First-principles data

Crystal; Space group; System; Functional; Calculated widest gap near the Fermi level [eV]; Calculated gap between filled and empty levels [eV]; measured
CdCl2-type NiCl2; No. 166; substitutional selenium impurity at the chlorine site (Se_Cl), doped with 4.17% selenium and biaxially strained by -2% in the (0001) plane; optB88-vdW; 0.495; 0.000; undoped NiCl2 (R-3m): band gap 4.7 eV
monoclinic Na3Cr3GeO8; No. 10; neutral hydrogen in an interstitial position (H_i), cell size N_atoms = 30; PBE; 0.989; 0.637; -
monoclinic ScGa3O6; No. 8; -; r2SCAN; 3.208; 3.208; -
orthorhombic GaAl2BP4; No. 25; -; rSCAN; 1.111; 1.111; -